Computed values

## o-HfO₂ [#29], defect pair of substitutional Ta on the Hf site and a H interstitial defect, charge -3, C1 symmetry, atom: the defect's H, with 1 Ta, 2 Hf and 3 O as neighbours
r²SCAN results
highest single-atom vibrational wavenumber with all other atoms frozen: 1910 cm-1
single-atom vibrational frequency along the axis of intermediate stiffness with all other atoms frozen: 1311 cm-1
lowest principal Einstein frequency of the atom with the rest of the lattice held fixed: 723 cm-1

## gas-phase ion-pair formation e⁻ + Zr(OMe)4 → Zr(OMe)3⁺ + OCH3⁻ + e⁻
CCSD(T)//ωB97X-D3(BJ) results
remark: not checked against measurements
0 K thermochemical limit for the reaction: 9.28 eV